Dy$_2$CuAu [Fm$\bar{3}$m] was studied in r²SCAN+SOC, where its net spin moment equals 2.4 μ_B/atom.